Calculated properties

Hf7TiC8 (space group P4/mmm), neutral O interstitial, 32-atom cell
functional: r²SCAN
largest displacement of a host atom: 0.312 Å

GaGeSe (space group R-3m), neutral Ge self-interstitial, 24-atom host supercell
functional: r²SCAN+D3(BJ)
largest displacement of a host atom: 0.102 Å